Calculated properties

## AlZn2La3, (110) thin film, about 13 Å thick, with Ga for the outermost Al
PBEsol results
density of states within about 0.2 eV of the Fermi level: 0.905 states/eV per atom

## Ti2TaNbAl12 (P4/mmm), Hg substituting for Al (next to 8 Al and 4 Nb), 2.08% Hg
r²SCAN results
density of states within about 0.4 eV of the Fermi level: 0.309 states/eV per atom

## NiPd5 (R32, No. 155), point defect Cd_Pd (next to 3 Ni and 9 Pd), 1 in 20
HSE06 results
density of states within about 0.4 eV of the Fermi level: 0.608 states/eV per atom
spin polarisation near the Fermi level: -43.02 %
net spin moment of the cell: 8.99 μB
largest spin moment on one atom: 1.566 μB

## SnVHf10Sb4 (C2, No. 5), point defect W_Hf (6-fold site), 1 in 20
SCAN+rVV10 results
density of states within about 0.4 eV of the Fermi level: 0.734 states/eV per atom

## Sn2Zn2La3 (Immm, No. 71)
r²SCAN results
density of states within about 0.4 eV of the Fermi level: 0.764 states/eV per atom

## Sn4PbS5 (I4, No. 79)
HSE06 results
remark: doubtful: the cells may differ in a second way, such as a distortion that only some of them made, so their differences needn't come from the stated change
calculated band gap: 0.5 eV

## CsRbLa2O4 (P-6m2), (11-20) surface, 7.4 Å film
r2SCAN+D4 results
surface energy: 0.7 J/m2

## MnCs2Br6 (Fm-3m, No. 225)
PBEsol+DMFT results
largest lasting moment of a d shell in the paramagnet: 3.442 μB
largest instantaneous moment of a d shell: 3.642 μB